Task: estimate the rSCAN result for a neutral interstitial Li atom in AlGa2As3 (#156) (relative to the pure elements, supercell of 36 atoms) (remark: doubtful: it includes the strain energy of another functional's geometry).
Answer: formation energy 0.19 eV

Q: What does vdW-DF-cx give for the (110) surface of SnSi2 (I4/mmm) (4.7 Å film)?
A: The work function is 4.15 eV.

Task: estimate the DFT (PBE) result for a (100)-oriented WGeSi surface (#65) (4.7 Å slab).
Answer: work function 4.75 eV

Task: estimate the PW91 result for Mn replacing In in Cu3InO2 (#166) (site fraction 1/4) (remark: doubtful).
Answer: density of states within about 0.4 eV of the Fermi level 0.187 states/eV per atom and spin polarisation near the Fermi level -54.55 %

Q: What does EAM (force field) give for a (001)-oriented ruthenium metal surface (#225) (20.7 Å slab)?
A: The surface energy is 2.87 J/m².

Q: What does DFT (PBEsol) give for a neutral Fe monovacancy in L12 Fe3Ge (32-atom supercell)?
A: The density of states within about 0.4 eV of the Fermi level is 0.825 states/eV per atom, the spin polarisation near the Fermi level is -46.07 %, the net spin moment of the cell is 47.83 μB and the largest spin moment on one atom is 2.165 μB.

Task: estimate the RPBE result for the (11-20) surface of α-GeTe (R3m) (8.3 Å film).
Answer: calculated band gap 0.62 eV
As measured, bulk GeTe (R3m) has an optical gap of 0.5 eV.

Q: What does DFT (PBE) give for a (010)-oriented wolframite-type magnesium tungsten oxide surface (5.8 Å slab)?
A: The ionization energy is 7.14 eV.

Q: What does DFT (PBEsol) give for Mn replacing Al in ordered Ga0.75Al0.25N (#6) (site fraction 1/4)?
A: The net spin moment of the cell is 4 μB and the largest spin moment on one atom is 3.422 μB.

Task: estimate the DFT (PBEsol) result for a neutral Ag monovacancy (next to 8 Ag, 2 In and 2 Sn) in SnInAg6 (#123) (32-atom supercell) (remark: doubtful).
Answer: density of states within about 0.4 eV of the Fermi level 0.293 states/eV per atom

Q: What does MACE-MPA-0 (machine-learned potential) give for ordered Mg0.5Zn2.5Ga0.5Al1.5O6 (#8)?
A: The bulk modulus is 159 GPa.

Q: What does DFT (LDA) give for Y3LaSe4 (#221)?
A: The formation energy is -1.91 eV per atom.

Task: estimate the PET-OMat-S+D3(BJ) (machine-learned potential) result for VHf3O8 (#8).
Answer: elastic Debye temperature 373.2 K

Task: estimate the DFT (PBEsol) result for P substituting for N in Hf2Mo2CN (Cmmm) (1 in 4).
Answer: lattice constant a 7.031 Å, lattice constant b 7.765 Å, lattice constant c 3.154 Å, mean distance from the doped site to its 6 nearest neighbours 2.351 Å and change in volume per atom 4.356 %

Task: estimate the DFT (PBE) result for a (0001)-oriented hcp lanthanum surface (#194) (18.2 Å slab).
Answer: mean distance to the nearest neighbour 3.646 Å, distance between the film's outermost nuclei 15.13 Å and shortest distance between two atoms 3.629 Å

Task: estimate the rev-vdW-DF2 result for a two-dimensional crystal of SnCuO2 (#99) (2L) (remark: doubtful).
Answer: cleavage energy 0.32 J/m²